{"compound": "Cd₂InPN₄", "space_group": "No. 31", "method": "PBEsol", "lowest optical phonon at the zone centre (negative if imaginary) [cm⁻¹]": 71.71}
{"compound": "InGa₅AlP₇", "space_group": "No. 160", "method": "PBEsol", "lowest optical phonon at the zone centre (negative if imaginary) [cm⁻¹]": 39.94}
{"compound": "LuNbN₂", "space_group": "No. 194", "method": "HSE06", "lowest optical phonon at the zone centre (negative if imaginary) [cm⁻¹]": 88.48}
{"compound": "ZrSn", "space_group": "Cmcm", "method": "PBEsol", "lowest optical phonon at the zone centre (negative if imaginary) [cm⁻¹]": 72.22}
{"compound": "Pd3Al", "space_group": "I4/mmm", "method": "PBEsol", "lowest optical phonon at the zone centre (negative if imaginary) [cm⁻¹]": 134.5}
{"compound": "In₂Al₃Sb₅", "space_group": "No. 119", "method": "LDA", "lowest optical phonon at the zone centre (negative if imaginary) [cm⁻¹]": 37.12}
{"compound": "MgY2F8", "space_group": "C2/m", "system": "+1.5% uniaxial strain along [010]", "method": "r²SCAN+D3(BJ)-ATM", "lowest optical phonon at the zone centre (negative if imaginary) [cm⁻¹]": 115.2, "mean electronic relative permittivity": 2.255, "long-wavelength refractive index (mean over directions)": 1.502}
{"compound": "AgMg₂GaSe₄", "space_group": "No. 121", "method": "PBEsol", "lowest optical phonon at the zone centre (negative if imaginary) [cm⁻¹]": 42.38, "mean electronic relative permittivity": 6.529, "long-wavelength refractive index (mean over directions)": 2.555}
{"compound": "Co4Ni", "space_group": "Immm", "system": "+2.4% biaxial strain in the (100) plane, other dimensions held", "method": "PBEsol", "lowest optical phonon at the zone centre (negative if imaginary) [cm⁻¹]": 112.4}
{"compound": "Hf4Cr", "space_group": "I4/m", "system": "on the lattice of Ta4Cr", "method": "r2SCAN", "lowest optical phonon at the zone centre (negative if imaginary) [cm⁻¹]": 44.78}
{"compound": "Sn₂O₃ (tin sesquioxide)", "space_group": "No. 148", "system": "+1.2% equibiaxial strain in (0001)", "method": "rVV10", "lowest optical phonon at the zone centre (negative if imaginary) [cm⁻¹]": 107.4}
{"compound": "YLuPSbO8", "space_group": "I-4m2", "method": "PBEsol", "lowest optical phonon at the zone centre (negative if imaginary) [cm⁻¹]": 79.48, "mean electronic relative permittivity": 3.723, "long-wavelength refractive index (mean over directions)": 1.930}